Computed values

* Mo2BSi (No. 194): PET-OMat-S (machine-learned potential) elastic constant C44 194.5 GPa, Poisson's ratio (Hill average) 0.252, longitudinal speed of sound in a polycrystal 7.373 km/s, transverse speed of sound in a polycrystal 4.246 km/s, elastic Debye temperature 594.6 K
* Ba2SrCaSb2 (P-4m2): optB88-vdW elastic constant C44 6.71 GPa, Poisson's ratio (Hill average) 0.314, longitudinal speed of sound in a polycrystal 3.059 km/s, transverse speed of sound in a polycrystal 1.593 km/s, elastic Debye temperature 155.7 K